{"formula": "aqueous [Au(C2H7NO)(OH)]", "case": "linear, singlet, ligand bound by 1 amine N, protonated at alcohol O; ligand, in any protonation state: ethanolamine", "xc": "B3LYP-D4/C-PCM with 12 explicit outer waters", "Au–N(ligand amine) distance (mean) [Å]": 2.068, "Au–O(H) bond length (avg.) [Å]": 2.034, "H-bond count with outer waters (solute as donor)": 2, "count of accepted hydrogen bonds from outer-sphere water": 4}